At the RPBE on rescaled PBEsol geometries level, 10-atom triangular cobalt adislands on the (0001) face of Co (cobalt) (P63/mmc, hexagonal) (unreconstructed, one layer high on the crystal's own sites, 6×6 cell, one bounded by A steps (square microfacets) and one by B steps (triangular microfacets)) (remark: not checked against measurements; includes the corners and the periodic images) shows an island energy difference ΔE (A-type minus B-type steps) of 451 meV and an A-step minus B-step island energy, normalised by the perimeter length in interatomic spacings of 33.6 meV.
According to HSE, Nb on the Hf site paired with the O vacancy in m-hafnium dioxide (charge +2, spin 1/2, on the O site with 3 Hf at a mean 2.08 Å, about C1 symmetry, nucleus: O with 1 Nb at 2.07 Å and 3 Hf at 2.17 to 2.36 Å, 2.07 Å from the atom with the most spin) has an isotropic ¹⁷O HFCC of -3.82 MHz, a ¹⁷O anisotropic hfi parameter (A∥ − a)/2 of -6.49 MHz, an eQV_zz/h at the ¹⁷O nucleus of -1.55 MHz, an EFG asymmetry parameter η of 0.53, a spin density integrated over the atom's Voronoi cell of 0.068 electrons and a p-projected spin magnetization within the atom's PAW sphere of 0.019 electrons.
According to PBEsol on HSE06 geometries, a substitutional Se impurity paired with a substitutional Zn impurity in diamond cubic silicon (charge +1, spin 1/2, about Cs symmetry, nucleus: Si with 4 Si at 2.35 to 2.36 Å, 3.8 Å from the atom with the most spin, mean of 2 alike, the lower in isotropic coupling's size of 2 such) (remark: probably depends on the cell's size) has a spin density integrated over the atom's Voronoi cell of 0.012 electrons.
According to DD-r2SCAN, As on the O site in baddeleyite (zirconium oxide) (on the O site with 3 Zr neighbours at a mean 2.09 Å, net spin 0 μB at charge +5 and 1 μB at charge +4, in a metastable form at charge +4) (remark: it has rearranged away from the named sites; one charge is never the lowest (negative U); such values missed their lab check) has a lattice relaxation energy in charge state +5, starting from the relaxed structure of charge state +4 of 1.12 eV, a mean number of phonons emitted (Huang–Rhys factor) on relaxing in charge state +5 from the charge +4 geometry of 28, an effective vibrational energy ħΩ of the charge +5 state along the +5/+4 configuration coordinate of 34 meV, a lattice relaxation energy in charge state +4, starting from the relaxed structure of charge state +5 of 0.97 eV, a mean number of phonons emitted (Huang–Rhys factor) on relaxing in charge state +4 from the charge +5 geometry of 27 and an effective vibrational energy ħΩ of the charge +4 state along the +5/+4 configuration coordinate of 29 meV.
According to optB86b-vdW on r2SCAN geometries, Bi on the Mo site in MoSi2 (molybdenum disilicide) (I4/mmm, tetragonal) (remark: not checked against measurements; may not be converged with the cell's size) has a heat of solution of bismuth (references: bulk Bi and bulk Mo) of 7.57 eV.
At the HSE06-D3(BJ)//r2SCAN+rVV10 level, the reaction O-In(NMe2)2* + NH3 → O-In(NH2)(NMe2)* + HNMe2 (co-reactant's ligand exchange; following O-H* + In(NMe2)3 → O-In(NMe2)2* + HNMe2; the grafted In is bonded to one O and one OH of the surface) on α-cristobalite SiO2(101) with 4.9 single silanols per nm² (1.63 nm² cell) (remark: r2SCAN+rVV10 missed its lab check on barriers; a barrierless path may exist; a higher saddle may lie on the way; a lower path may exist; the saddle covers only a later part of the step; the saddle covers only part of the step; the starting surface has a lower form) shows a backward activation energy from the adsorbed product complex of 0.09 eV.
According to r2SCAN+rVV10, an N atom (bonded to 2 C and Sn, and to Mg of the surface; one of 3 alike) of intact adsorbed Sn(NMe2)4 on bare (100) face of MgO (coverage 0.71 per nm²) has a min. N-C bond distance of 1.46 Å, a longest N–C bond length of 1.47 Å, a N-Sn bond distance of 2.15 Å, an interatomic distance of the N-Mg bond (adsorbate to substrate) of 2.27 Å and a z coordinate relative to the highest non-hydrogen atom of the slab without adsorbate of 2.4 Å.
According to HSE06 on r2SCAN+rVV10 geometries, a PtSSe/SnS2 van der Waals bilayer in AbC AbC stacking, upper PtSSe layer with Se facing SnS2, S facing vacuum and Pt in between (sites lettered from the bottom, anions in capitals, strained to a common lattice) (remark: not checked against measurements) has a theoretical band gap Eg of 1.19 eV.